Calculated properties

compound  symmetry  method  result
CuC10N2H8I2Cl2  P-1  r²SCAN+rVV10  electron density of states mass 19 m_e; effective density of conduction states at 300 K 2.1e+21 per cm³; distance to the next conduction band of its spin 1.43 eV; hole density of states mass 15 m_e; effective density of valence states at 300 K 1.5e+21 per cm³; distance to the next valence band of its spin 0.20 eV
ordered Cs0.5K0.5Cl  R-3m  r²SCAN+rVV10  electron density of states mass 0.43 m_e; effective density of conduction states at 300 K 7.2e+18 per cm³; distance to the next conduction band 1.50 eV; hole mass 4.4 m_e; hole density of states mass 7.4 m_e; effective density of valence states at 300 K 5e+20 per cm³
Mg4CdTe5  P3m1  r²SCAN+rVV10  electron density of states mass 0.26 m_e; effective density of conduction states at 300 K 3.4e+18 per cm³; distance to the next conduction band 0.41 eV; hole mass 1.0 m_e; hole density of states mass 1.3 m_e; effective density of valence states at 300 K 3.9e+19 per cm³
RhPdLi2F8  Cmmm  r2SCAN meta-GGA  electron density of states mass 3.0 m_e; effective density of conduction states at 300 K 1.3e+20 per cm³; distance to the next conduction band of its spin 1.83 eV; distance to the conduction bottom of the other spin 0.42 eV; hole mass 16 m_e; hole density of states mass 13 m_e
BSeS  P-1  r²SCAN+rVV10  electron density of states mass 5.2 m_e; effective density of conduction states at 300 K 2.9e+20 per cm³; distance to the next conduction band 0.32 eV; hole mass 0.87 m_e; hole density of states mass 1.6 m_e; effective density of valence states at 300 K 5.3e+19 per cm³
PuCdKBr6  P-31c  r²SCAN+rVV10  electron density of states mass 13 m_e; effective density of conduction states at 300 K 1.2e+21 per cm³; distance to the next conduction band of its spin 0.00 eV; distance to the conduction bottom of the other spin 1.37 eV; hole density of states mass 23 m_e; effective density of valence states at 300 K 2.7e+21 per cm³
AgTlICl  P3m1  r²SCAN+rVV10  electron density of states mass 0.39 m_e; effective density of conduction states at 300 K 6.2e+18 per cm³; distance to the next conduction band 2.32 eV; hole mass 1.4 m_e; hole density of states mass 4.0 m_e; effective density of valence states at 300 K 2e+20 per cm³
Ga3YBaO7  Cmm2  r2SCAN meta-GGA  electron density of states mass 0.39 m_e; effective density of conduction states at 300 K 6.1e+18 per cm³; distance to the next conduction band 1.82 eV; hole mass 7.9 m_e; hole density of states mass 10 m_e; effective density of valence states at 300 K 8.1e+20 per cm³